DFT results

formula  symmetry  system  theory  remark  result
the reaction Ni(iPr-dad)* → Ni* + iPr-dad* on Ni-terminated δ-Ni2Si(100) (axes b < a < c)  -  iPr-dad: 1,4-diisopropyl-1,4-diazabutadiene  r²SCAN+rVV10//rev-vdW-DF2  the same calculation in rev-vdW-DF2 missed its lab check; an earlier saddle may be higher  activation barrier from the adsorbed reactant 0.66 eV
low-density amorphous InGaZnO4 (4.75 g/cm³) with one O atom replaced by N  -  mean over sites, Fermi level at the conduction band minimum, against ½N2 and ½O2  r2SCAN  a learned potential made the glass; not checked against measurements, and a related check on crystals missed; a single hole may be bound too weakly  formation energy (charge 0) 4.54 eV
amorphous indium zinc oxide with an atomic In:Zn ratio of 5:1  -  In atom (bonded to 5 O; to 6 O without the defect; 2.61 Å from the defect) at an O vacancy (charge 0; the missing O was bonded to 3 In and 1 Zn; nearest metals In at 1.8 Å, Zn at 2.4 Å, In at 2.6 Å, In at 2.7 Å and In at 3.0 Å)  r2SCAN  such values missed their lab check, which had only other elements; a learned potential made the glass; it may ionize in a larger cell  quadrupole coupling C_Q of ¹¹⁵In 145 MHz; field-gradient asymmetry η 0.89
Si2ON2  Cmc21  P on O's site  HSE06  not checked against measurements  lowest stable charge -1 e
thermal ALD of Mo on Mo(321) from MoO2Br2, then HCOOH  -  doses: 10 Pa for 2 s then 100 Pa for 10 s, with 5 s purges  a mean-field microkinetic model on rev-vdW-DF2 (worse than guessing on published processes)  this model missed its lab check; every site acts as a step edge in the model; saturation is unsure, as dense layers rebuild the surface; no growth of Mo, with solid MoO2 favoured; that may be false, as this functional puts deposition too far uphill; not yet steady  net Mo growth per cycle (200 °C) 0.0075 atoms/nm²
anion dissociation (CBr2⁻ → CBr + Br⁻, gas phase)  -  -  ωB97M-V//ωB97X-D3(BJ)  not checked against measurements  dissociation energy at 0 K 1.29 eV
decomposition of surface-bound CH3CH2CH3 to surface-bound CH3CH2CH2 and hydrogen adatom on Ru(10-15)  -  -  harmonic transition-state theory on rev-vdW-DF2  this method missed its lab check on barriers  log10 of the forward rate constant in s⁻¹ (200 °C) 8.8; log10 of the forward rate constant in s⁻¹ (300 °C) 9.4; log10 of the forward rate constant in s⁻¹ (400 °C) 9.8; log10 of the backward rate constant in s⁻¹ (300 °C, per site at unit coverages) 5.2; log10 of the reaction probability per collision from the gas (300 °C) -1.0
a-SiO2 with a surface OH coverage of 4.1 per nm²  -  ethanol adsorbed, 1.45 nm² cell  transition-state theory on rev-vdW-DF2//r²SCAN+rVV10  not checked against measurements; one patch of a glass that a learned potential made; the slab has a lower form  Arrhenius activation energy of molecular desorption (250 °C) 0.88 eV; log10 of the rate constant of molecular desorption in s⁻¹ (150 °C) 6.5; log10 of the rate constant of molecular desorption in s⁻¹ (250 °C) 8.5; log10 of the rate constant of molecular desorption in s⁻¹ (350 °C) 9.9; log10 of the rate constant of molecular desorption in s⁻¹ (450 °C) 10.8
one N atom replacing one O atom in amorphous In-Ga-Zn oxide (In:Ga:Zn atomic ratio 4:2:3)  -  at an O site originally bonded to Ga at 1.89 Å, Ga at 1.92 Å, In at 2.29 Å, In at 2.30 Å  HISS  a learned potential made the glass; not checked against measurements, and a related check on crystals missed; a single hole may be bound too weakly; one site in one model  transition level below conduction band (+1/0) 1.09 eV; transition level below conduction band (0/-1) 1.30 eV; transition level above valence band (+1/0) 2.10 eV; transition level above valence band (0/-1) 1.89 eV
8-cation-layer CeO2(110) slab (fluorite, Fm-3m) in vacuum  -  with 2 HF taken up on each face per 42 Å² cell  r²SCAN+rVV10  not checked against measurements; sensitive to the arrangement of H; the k-mesh can miss a band edge  ionisation energy (face with the higher vacuum level) 8.58 eV; ionisation energy (face with the lower vacuum level) 6.68 eV; electron affinity (face with the higher vacuum level) 6.50 eV; electron affinity (face with the lower vacuum level) 4.60 eV; computed band gap (counting any surface states) 2.08 eV
clean copper (111) surface  -  reaction RuO4 → RuO3* + O* at a full inhibitor layer of HCOOH (bound by HCOOH → CHO2* + ½ H2; 6.7 per nm²), less one molecule per cell,, 1.48 nm² cell  optB88-vdW//r²SCAN+rVV10  not checked against measurements; the inhibitors move aside, over an unknown barrier  reaction energy (from the separated reactants to the adsorbed products) -1.92 eV
monoclinic Ga2O3  -  substitutional magnesium impurity at the gallium site adjacent to a hydrogen interstitial defect, charge +1, spin 1/2, on the Ga site with 6 O at a mean 2.00 Å, about C1 symmetry, nucleus: O with 3 Ga at 1.84 to 1.97 Å, 3.04 Å from the atom with the most spin  HSE06  -  isotropic ¹⁷O hyperfine coupling a -3.97 MHz; axial ¹⁷O hyperfine coupling b (A∥ = a + 2b) -4.07 MHz; quadrupole coupling eQVzz/h of ¹⁷O 4.69 MHz; field-gradient asymmetry η 0.44; net spin on the atom (in its Voronoi cell) 0.021 electrons; net s spin on the atom (in its PAW sphere) 0.001 electrons
GaN  -  substitutional antimony impurity at the nitrogen site, net spin 1 μB at charge +1 and 0 μB at charge 0  HSE06  such barriers missed their lab check, and real ones can be far lower  classical capture barrier from the configuration-coordinate curves (electron capture at charge +1) 1.24 eV; Marcus capture barrier (electron capture at charge +1) 1.56 eV; Marcus capture barrier (hole capture at charge 0) 0.11 eV
a-Al2O3 (7.2 F/nm²)  -  B atom (bonded to 3 F, and to O of the surface) of intact adsorbed BF3, coverage 0.90 per nm²  PBEsol ΔSCF on r²SCAN+rVV10 geometries  its lab check passed, but had no case like this; one small patch, and a learned potential made the glass; the surface is metastable, as it has a lower form; a bond of the surface opens  core-level B 1s binding energy (from the vacuum level of the adsorbate-free surface, calibrated to one measured line) 201.02 eV
SrZnSb2  Pnma, #62  r2SCAN structure, axes b < c < a  LAK + Boltzmann transport with a constant mean free path  the same calculation in r2SCAN missed its lab check; without dispersion, so weakly bound layers or chains may lie too far apart; its Fermi surface is small, so slight doping could change this greatly  apparent carrier density from the size of the mean Hall coefficient at 295 K 0.0217 ×10²² cm⁻³; Hall mobility at 295 K per nm of mean free path 7.85 cm²/(V s)
antipolar orthorhombic (Pbca) ZrO2 with La on 12.5% of the cation sites and compensating vacancies on 3.12% of the O sites, with the dopants filling adjacent cation planes in turn, normal to the polar phase's b axis  -  stress-free, Zr28La4O62 cell  HSE06 on r²SCAN+rVV10 geometries  not checked against measurements  computed band gap (counting any defect levels) 4.88 eV